{"formula": "VIBr", "sg": "P21/m", "xc": "r²SCAN+U+rVV10", "volume [Å³/atom]": 29.5}
{"formula": "CuMgP4O12", "sg": "C2/c", "xc": "r²SCAN+U", "total magnetic moment per atom [μ_B/atom]": 0.06}
{"formula": "Cs2ThBr6", "sg": "Fm-3m", "xc": "r²SCAN+rVV10", "EFG V_zz (Cs) [×10²¹ V/m²]": 0.00, "EFG V_zz (Th) [×10²¹ V/m²]": 0.00, "EFG V_zz (Br) [×10²¹ V/m²]": 2.13, "EFG asymmetry parameter η at the Br site": 0.00, "abs(C_Q) for Br [MHz]": 15.9, "frequency of the uppermost Br NQR line [MHz]": 7.96}
{"formula": "Sc2PtGa", "sg": "P4/mmm", "xc": "r²SCAN", "shear modulus [GPa]": 48.9, "Young's modulus [GPa]": 128, "Poisson's ratio": 0.31, "mass density [g/cm3]": 8.10, "modulus of hydrostatic compression [GPa]": 110, "universal anisotropy index (5G_V/G_R + K_V/K_R − 6)": 0.79}